Computed values

With r2SCAN, we obtain for Sc3ZnO in Pm-3m a bulk modulus of 109 GPa.

Calculations on the cadmium beryllium sulfide CdBeS2 in Pna21, orthorhombic with r2SCAN yield a bulk modulus of 76 GPa.

With r2SCAN, we obtain for HfZrIr in Fmmm a bulk modulus of 151 GPa.

Calculations on Ca3Sb2Te2S4 in R-3m, rhombohedral with r2SCAN+rVV10 yield a bulk modulus of 41 GPa.